r2SCAN meta-GGA gives F_i in a-InGaZnO4 (quench rate 270 K/ps) (q = -1, Ga–F–In bridging fluoride, 1.98 Å to Ga and 2.18 Å to In) (remark: a learned potential made the glass) an ω_max of the defect (harmonic, host fixed) of 426 1/cm and a Bader charge on that F atom of -0.81 e. transition-state theory on r²SCAN+rVV10 predicts that the reaction Ru(EtCp)2 → C14H17Ru* + H* (by C-H scission; Ru(EtCp)2 = bis(ethylcyclopentadienyl)ruthenium) at a full inhibitor layer of bis(dimethylamino)dimethylsilane (bound by SiMe2(NMe2)2 → SiC6H17N2* + ½ H2; 0.7 per nm²) on bare (0001) face of cobalt (in-plane cell area 1.47 nm², pressure of the gas 10 Pa) (remark: not checked against measurements; the inhibitors move aside, over an unknown barrier; with estimated vibrations) has a log10 of the reactive uptake coefficient at 250 °C of 0.0. PBEsol on rescaled r²SCAN geometries gives a free-standing (10-10) nanofilm (thickness 0.47 nm) of osmium (P6_3/mmc, No. 194) (4 atomic planes, both surfaces ending in Os 0.79 Å above the adjacent plane as cut) (remark: not checked against measurements) an excess energy with respect to bulk at 0 K of 1.322 eV/atom and a surface excess energy based on nominal area at 0 K of 3.60 J/m2. ωB97M-V/SMD//B3LYP-D4 with 12 explicit outer waters gives [Ru(C6H4O2)(OH)(H2O)3] (solvent: water) (octahedral, doublet, ligand bound by 2 phenolic O; ligand, in any protonation state: catecholate) a net IAO charge on the outer-sphere waters of 0.02 e. r²SCAN with spin–orbit coupling + Boltzmann transport with a constant relaxation time predicts that B1 Ge3 Ta5 (P6_3/mcm, No. 193) (relaxed using the r2SCAN functional) (remark: the same calculation in r2SCAN missed its lab check on Hall coefficients for a constant mean free path; a component's sign depends on the scattering that is assumed) has a weak-field ordinary Hall coefficient at 295 K with the magnetic field along the a axis of -5.43 ×10⁻¹⁰ m³/C, a low-field ordinary R_H (295 K, H ∥ c) of -1.30 ×10⁻¹⁰ m³/C and an ordinary R_H at 295 K (low-field limit, directional average, negative if electron-like) of -4.06 ×10⁻¹⁰ m³/C. optB88-vdW//rev-vdW-DF2 predicts that the reaction cyclo[CH(SiH3)CHCHCHCH]* → (Cp)* + SiH3* on Si-terminated TaSi2(10-12) (remark: the same calculation in rev-vdW-DF2 missed its lab check) has a transition-state energy referenced to the vapour-phase reactant of -0.69 eV. binary-encounter-Bethe (BEB) theory on Hartree-Fock orbitals with an ωB97M-V threshold gives gaseous AlCl2(OH) (name: dichloro(hydroxo)aluminium) (remark: not checked against measurements) a peak total electron-impact ionisation cross-section of 9.96 Å² and an electron energy at the peak of the ionisation cross section of 75 eV. PBE0-D3(BJ)//ωB97X-D3(BJ) predicts that the electron-induced cleavage of a free VO(OH)2 molecule into neutral VO(OH), the OH⁺ fragment ion and 2 outgoing electrons (remark: not checked against measurements) has a reaction threshold energy from thermochemistry at 0 K of 17.55 eV. B3LYP-D4/C-PCM predicts that Si–O bond cleavage in SiF3-OSi(OH)3 (SiO2 cluster model) by HF with acetic acid in aqueous solution (reactants plus 3 explicit H2O, preformed etchant complex conc. 1 M, associative mechanism) (remark: this method missed its lab check) has a free energy rise between the two structures that determine the ωB97M-V barrier (25 °C) of 10.6 kJ mol⁻¹. r²SCAN-D4//ωB97X-D3(BJ) gives the gas-phase ion-pair formation e⁻ + CBrI3 → CBrI2⁺ + I⁻ + e⁻ (remark: not checked against measurements) a reaction threshold energy from thermochemistry at 0 K of 5.90 eV. harmonic transition-state theory on rev-vdW-DF2 gives the reaction Rh(EtCp)(cod)* → Rh(cod)* + (EtCp)* on Rh(111) (cod: 1,5-cyclooctadiene) (remark: this method missed its lab check on barriers; the path may rise further; only an estimate, as no saddle converged) a lg(k_fwd/s⁻¹) at 200 °C of 5.8, a lg(k_fwd/s⁻¹) at 300 °C of 6.9, a lg(k_fwd/s⁻¹) at 400 °C of 7.8, a common logarithm of the rate constant of the back reaction in s⁻¹ per site, at 300 °C and unit coverages of -11.6 and a log10 of the fraction of gas-phase collisions with the surface that lead to reaction at 300 °C of 0.0. rev-vdW-DF2 gives the splitting of the cyclic adsorbate CH2CH2CHCHCH into adsorbed CpH and one hydrogen adatom on the aluminum-terminated (100) facet of RuAl (remark: this method missed its lab check) a barrier height from the adsorbed reactant to the transition state of 1.14 eV. scalar-relativistic Hartree-Fock predicts that an isolated pair of neutral Al and Ar atoms (lowest electronic state found, classical scattering by the repulsive part of the potential, by centre-of-mass energy) (remark: not checked against measurements) has a cross section for momentum transfer at an energy of 100 eV of 3.32 Å², a cross section for momentum transfer at an energy of 300 eV of 1.69 Å², a cross section for momentum transfer at an energy of 1000 eV of 0.740 Å² and a cross section for momentum transfer at an energy of 3000 eV of 0.306 Å². HSE06 hybrid DFT gives a Ga atom (bonded to 6 O at 1.91 to 2.22 Å; 0.1 Å into the β-Ga2O3 from the interface) in a stack of a-Al2O3/β-Ga2O3(-201) (remark: one small model of the interface; the glass has partly ordered) a ground-state IAO charge of Ga of 1.13 e. ωB97M-V//ωB97X-D3(BJ) predicts that gaseous Co(O2CH)2⁺ (cation of: bis(formato)cobalt) has a 2S+1 (ground state) of 3. B3LYP-D4/C-PCM with no outer waters predicts that [ReO2F3(H2O)] (solvent: water) (distorted octahedral, S = 0) has a largest harmonic vibrational wave number ν̃ of 3802 1/cm. LC-ωPBE-D3(BJ)/SMD//B3LYP-D4 predicts that the aqueous cleavage of the Si-O bond of Si(CH3)2-O in the ring Si(CH3)2O(SiH2O)2 (a cluster model of a low-k organosilicate) by OH⁻ (3 extra explicit H2O, [etchant] = 1 M, associative pathway) (remark: this method missed its lab check) has a Gibbs energy change ΔG for forming the prereaction complex from the separated reactants at 25 °C of 37.3 kJ mol⁻¹, a first transition-state free energy referenced to the reactants at infinite separation (silicon–oxygen bond formation, 25 °C) of 66.0 kJ mol⁻¹, a free energy ΔG of the reaction intermediate referenced to infinitely separated reactants (adduct, 25 °C) of 49.0 kJ mol⁻¹, a ΔG_TS2 relative to the free reactants (Si-O breaking, T = 25 °C) of 54.0 kJ mol⁻¹ and a product-complex free energy at 25 °C, referenced to the free reactants of -15.8 kJ mol⁻¹. r²SCAN-D4//ωB97X-D3(BJ) predicts that O⁻ formation from gaseous Rh(O)H by electron-induced ion-pair dissociation, leaving RhH⁺ (remark: not checked against measurements) has a reaction threshold energy from thermochemistry at 0 K of 11.36 eV. r²SCAN+rVV10 gives Mg/Ti co-substituted wurtzite GaN with cation-site fractions of 25% Mg and 25% Ti (0 GPa, Ga24Mg12Ti12N48 quasirandom supercell, single configuration) (remark: not checked against measurements) a k_t^2 of 6.2 %. CCSD(T)//ωB97X-D3(BJ) gives electron-induced dipolar dissociation (DD) of an isolated WF molecule into W⁺ and F⁻ (remark: not checked against measurements; includes a large, rough spin-orbit shift) a reaction threshold energy from thermochemistry at 0 K of 9.63 eV. r²SCAN+rVV10 gives the band of the twist of NH2 bonded to Hf and Si (mixed with the wag of NH2 bonded to Hf and Si; the lower in wavenumber of 2 such; one mode per cell) at the reacting site after the step N-H* + HfCl4 → N-HfCl3* + HCl on SiO2(101) (α-cristobalite, 4.9 NH2/nm²) (cell area 1.6 nm²) (remark: one of several forms of this termination; the product may have lower forms) a proportion of the band due to the named motion of 54 %. binary-encounter-Bethe (BEB) theory on Hartree-Fock orbitals with an ωB97M-V threshold predicts that gaseous As(SH) (name: (sulfanyl)arsenic) (remark: not checked against measurements) has a total electron-impact ionization cross section at 10 eV of 0.282 Å², a total electron-impact ionization cross section at 12 eV of 0.961 Å², a total electron-impact ionization cross section at 15 eV of 2.38 Å², a total electron-impact ionization cross section at 20 eV of 4.42 Å², a total electron-impact ionization cross section at 30 eV of 6.78 Å² and a total electron-impact ionization cross section at 50 eV of 8.15 Å². ωB97X-D3(BJ) gives gaseous SiCl3NHNH2 a molecular dipole moment of 1.12 D. transition-state theory on r²SCAN+rVV10 predicts that (dimethylamino)trimethylsilane adsorbed on amorphous Al2O3 bearing 7.2 fluorine atoms per square nanometer (1.11 nm² supercell) (remark: not checked against measurements; one patch of a glass that a learned potential made; the slab has a lower form) has an E_a(molecular desorption, 250 °C) in the Arrhenius rate law of 1.74 eV, a log10 of the pre-exponential for desorption of the adsorbed molecule without reaction, in s⁻¹, at 250 °C of 19.8, a log10 of the rate coefficient for molecular desorption in s⁻¹ at 150 °C of -1.0, a log10 of the rate coefficient for molecular desorption in s⁻¹ at 250 °C of 3.0, a log10 of the rate coefficient for molecular desorption in s⁻¹ at 350 °C of 5.7 and a log10 of the rate coefficient for molecular desorption in s⁻¹ at 450 °C of 7.6. r²SCAN+rVV10 gives isolated Pb atom on suspended pristine graphene (at the energy maximum along the penetration reaction coordinate) an atom-to-midplane distance of the sheet of 0.08 angstrom, a net Bader charge of Pb of 1.27 e, a μ_Pb (Hirshfeld) of 0.17 Bohr magnetons, a net magnetic moment (spin) of 2 Bohr magnetons, a shortest Pb–C distance d_min of 2.05 angstrom and an E_def(sheet) of 14.57 eV. r2SCAN meta-GGA predicts that O vacancy in the vicinity of the a-InGa3Zn2O8/a-Al2O3 interface (2.3 Å into the amorphous InGa3Zn2O8 from interface 2, total charge +2, reaction: H in the O vacancy + H on a nearby anion → the vacancy + H2) (remark: one path at one site in one model; the H2 is bound to the site; more than one step, with one saddle converged; the reactants have a lower arrangement; not checked against measurements) has a forward reaction barrier of 1.47 eV. r²SCAN+rVV10//rev-vdW-DF2 predicts that the reaction MoH2(EtCp)2(g) + 4 CH3CH2OH(g) → Mo(s) + 4 CH3CHO(g) + 7 C2H4(g) (remark: this method missed its lab check, putting depositions too far uphill) has a reaction energy without zero-point or thermal corrections of 6.73 eV, a Gibbs reaction energy at 200 °C, all gases at 1 bar each of 1.13 eV, a Gibbs reaction energy at 300 °C, all gases at 1 bar each of 0.10 eV and a Gibbs reaction energy at 400 °C, all gases at 1 bar each of -0.93 eV. harmonic transition-state theory on r²SCAN+rVV10//rev-vdW-DF2 gives AlH(CH3)2* + RhF6* → AlH(CH3)2F* + RhF5* on RhAl(110) (Al/Rh termination) (remark: the same calculation in rev-vdW-DF2 missed its lab check on barriers; a pose with a barely broken bond is lower; only an estimate, as no saddle converged) a common logarithm of the rate constant of the back reaction in s⁻¹ per site, at 300 °C and unit coverages of -23.1. harmonic transition-state theory on r²SCAN+rVV10//rev-vdW-DF2 gives scission of Si2H6* into SiH3SiH2* and H* on Si-terminated MnP-type RhSi(011) (cell axes ordered b < a < c) (remark: the same calculation in rev-vdW-DF2 missed its lab check on barriers; an adsorbate has partly split; no saddle, as the path falls straight to the products) a common logarithm of the rate constant of the back reaction in s⁻¹ per site, at 300 °C and unit coverages of 2.1. LAK + Boltzmann transport with a constant mean free path gives rhodplumsite (Rh3Pb2S2) (relaxed using the r2SCAN functional) (remark: not checked against measurements) a three-axis average of the transverse orbital MR at a field-mean free path product of 100 T nm of 1.4 %, a three-axis average of the transverse orbital MR at a field-mean free path product of 1000 T nm of 41 %, an orbital magnetoresistance with field parallel to current (average of three axes, B times mean free path = 100 T nm) of 0.88 % and an orbital magnetoresistance with field parallel to current (average of three axes, B times mean free path = 1000 T nm) of 27 %. HSE06 + transition-state theory with r²SCAN prefactors predicts that vacant O site in amorphous In–Zn oxide (In:Zn = 1:3) (simulation cell of 153 atoms, sample ID 5) (remark: a learned potential made the glass; not checked against measurements) has a log10 D (cm²/s) at 100 °C, E_F at the CBM, with trapping in charge state 0 of -16.1, a log10 D (cm²/s) at 200 °C, E_F at the CBM, with trapping in charge state 0 of -12.8, a log10 D (cm²/s) at 300 °C, E_F at the CBM, with trapping in charge state 0 of -10.6 and a log10 D (cm²/s) at 400 °C, E_F at the CBM, with trapping in charge state 0 of -9.1. ωB97M-V/C-PCM//B3LYP-D4 with no outer waters and a literature proton hydration energy predicts that the solution-phase equilibrium [La(OH)2(H2O)5]⁺ ⇄ [La(OH)3(H2O)4] + H⁺ (solvent: water) (remark: the same calculation in ωB97M-V/SMD missed its lab check) has a negative base-10 logarithm of the acid dissociation constant at 25 °C of 13.7.